Computed values

At the r²SCAN level, NaBaBiHfO6 in F-43m shows an electron band mass of 0.38 mₑ.